Computed values

| formula | symmetry | functional | remark | formation enthalpy [eV atom⁻¹] |
|---|---|---|---|---|
| CrSBr | Pmmn | MACE-MPA-0 (machine-learned potential) | doubtful: it includes the strain energy of another functional's geometry | -0.83 |
| Sr4OSe3 | R-3m | PBEsol | - | -2.15 |
| Ta2CrMn2Co | C2/m | WC | doubtful: it includes the strain energy of another functional's geometry | -0.23 |
| Sr2PdPtGe6 | Amm2 | HSE06 | - | -0.62 |
| HfSeH2 | R3m, #160 | mBEEF | - | -0.73 |
| Au2Sn | I4/mmm, #139 | PBEsol | - | -0.12 |
| Pt4NiPd3Si4 | I-42m, #121 | PBEsol | - | -0.65 |
| Ni3PdGa8 | Pm-3m, #221 | r²SCAN | - | -0.35 |
| AgSnSb | F-43m, #216 | revTPSS | - | 0.03 |
| Hf2Ir2BiSb | P-4m2 | optB88-vdW | - | -0.67 |
| Sc3In3AlN7 | R3m, #160 | r²SCAN | - | -1.03 |
| Li5Ag3 | Cmmm, #65 | PET-OMat-S (machine-learned potential) | doubtful: it relaxed to a cell whose proportions differ from the given one's by over 8% | -0.20 |
| ZrW2AlC2 | P63/mmc | HSE06 | doubtful: it includes the strain energy of another functional's geometry | -0.37 |
| Fr2LuAgI5Br | I4mm, #107 | PBEsol | - | -1.41 |
| Rb2YGaBr6 | R-3, #148 | r²SCAN | - | -1.90 |
| ZnZrO3 | R-3 | PBEsol | - | -2.57 |